| crystal | symmetry | case | theory | theoretical smallest direct gap [eV] |
|---|---|---|---|---|
| β-acetonitrile (C2H3N) | Cmc21 | at 6 GPa | PBEsol+D3(BJ) | 5.968 |